(001) fcc cobalt metal surface, 5.2 Å film | DFT (PBEsol) | magnetic moment: 1.75 Bohr magnetons per atom